DFT results

Task: estimate the r²SCAN+rVV10 result for the reaction Mo(C6H6)2 → C12H11Mo* + H* (by C-H scission) on clean (0001) facet of Ru (1.01 nm² of surface per supercell) (remark: crowded by its periodic images).
Answer: Bader charge of the reacting Ru atom at the transition state 0.07 e, Bader charge of the reacting C atom at the transition state -0.30 e and Bader charge of the reacting H atom at the transition state -0.02 e